DFT results

r²SCANh gives orthorhombic Sr27Se20S6 (Immm) a V/N of 30.6 Å³/atom.